Simulation summary

Y4PdAg2Ga (R-3m) by r2SCAN meta-GGA => Y–Pd nearest-neighbor distance 3.04 Å, Y–Ag nearest-neighbor distance 3.05 Å, Y–Ga nearest-neighbor distance 3.12 Å
tetragonal ScTi2Ir9 (P4/mmm, #123) by r2SCAN meta-GGA => Ti–Ir nearest-neighbor distance 2.69 Å, d_NN(Ir–Ir) 2.71 Å, Sc–Ir nearest-neighbor distance 2.74 Å